* clean Y2O3(111) slab with the bixbyite structure, reaction YCl3(PMe3)* + 3 H* (on O) → Y vacancy holding 3 H + YCl3(PMe3)(g) at a top Y atom (originally bonded to 5 O), surface unit cell of 1.94 nm²: ωB97M-V//r2SCAN+rVV10 (remark: not checked against measurements; a state may be metastable) E_des of the etch product 7.10 eV
* β-ZrF4(-111), reaction ZrCl* + 3 F* → Zr vacancy + ZrF3Cl(g) at a top Zr atom (originally bonded to 6 F), 1.80 nm² cell: RPBE//r2SCAN+rVV10 (remark: not checked against measurements) E_des of the etch product 0.40 eV
* chlorinated monoclinic HfO2(-111), with 9.2 Cl per nm², reaction Hf(HCOO)2* + 2 Cl* → Hf vacancy + HfCl2(HCOO)2(g) at a top Hf atom (originally bonded to 4 O and 3 Cl), 1.31 nm² cell: ωB97M-V//r2SCAN+rVV10 (remark: not checked against measurements; includes the strain of a crowded layer; may include a rearrangement of the surface) E_des of the etch product 3.43 eV
* GaF3(01-12) at its fivefold site, reaction Ga(CH3)* + 2 F* → Ga vacancy + GaF2(CH3)(g) at a top Ga atom (originally bonded to 5 F), 2.01 nm² cell: ωB97M-V//r2SCAN+rVV10 (remark: not checked against measurements; a state may be metastable) E_des of the etch product 3.54 eV
* InF3(01-12), reaction In(acac)3* → In vacancy + In(acac)3(g) at a top In atom (originally bonded to 6 F), surface unit cell of 1.17 nm²: RPBE//r2SCAN+rVV10 (remark: not checked against measurements; a state may be metastable; crowded by its periodic images) E_des of the etch product -1.10 eV
* fluorinated m-HfO2(-111) with 18.3 F/nm², reaction Hf(NH3)2* + 4 F* → Hf vacancy + HfF4(NH3)2(g) at a top Hf atom (originally bonded to already come out onto the surface, 6.3 Å from its site, and has 6 F), reconstructed surface, 1.31 nm² cell: rev-vdW-DF2//r2SCAN+rVV10 (remark: not checked against measurements; the surface has many rebuilt forms, and lower ones may exist; the surface is metastable, as it has a lower form) E_des of the etch product 3.19 eV
* clean In2O3(111) slab with the bixbyite structure, reaction In(SCH3)3* + 3 H* (on O) → In vacancy holding 3 H + In(SCH3)3(g) at a top In atom (originally bonded to 5 O), surface unit cell of 1.78 nm²: RPBE//r2SCAN+rVV10 (remark: not checked against measurements; a state may be metastable) E_des of the etch product 1.00 eV
* SrF2(111), reaction SrH2* → Sr vacancy + SrH2(g) at a top Sr atom (originally bonded to 7 F), surface unit cell of 1.29 nm²: r2SCAN+rVV10 (remark: not checked against measurements) E_des of the etch product 6.41 eV
* fluorinated m-ZrO2(-111) with 18.0 F/nm², reaction Zr(py)* + 4 F* → Zr vacancy + ZrF4(py)(g) (py = pyridine) at a top Zr atom (originally bonded to already come out onto the surface, 6.4 Å from its site, and has 6 F), reconstructed surface, 1.33 nm² cell: RPBE//r2SCAN+rVV10 (remark: not checked against measurements; includes a rearrangement of the surface; the surface has many rebuilt forms, and lower ones may exist; the surface is metastable, as it has a lower form) E_des of the etch product 0.47 eV
* NiCl2(10-14) plus one NiCl2 unit, reaction Ni(CO)2* + 2 Cl* → NiCl2(CO)2(g) at the added Ni atom (originally bonded to 4 Cl), surface unit cell of 1.44 nm²: RPBE//r2SCAN+rVV10 (remark: not checked against measurements; its electronic state is in doubt) E_des of the etch product -0.12 eV
* F-terminated β-Ga2O3(010) (11.6 F/nm²), reaction Ga(OiPr)2* + F* → Ga vacancy + GaF(OiPr)2(g) at a top Ga atom (originally bonded to 3 F and 2 O), surface unit cell of 1.37 nm²: HSE06-D3(BJ)//r2SCAN+rVV10 (remark: not checked against measurements; a state may be metastable; the surface is metastable, as it has a lower form) E_des of the etch product 5.31 eV
* α-AlF3(01-12) at its fivefold site, reaction Al(THF)* + 3 F* → Al vacancy + AlF3(THF)(g) at a top Al atom (originally bonded to 5 F), 1.92 nm² cell: r2SCAN+rVV10 (remark: not checked against measurements) E_des of the etch product 5.98 eV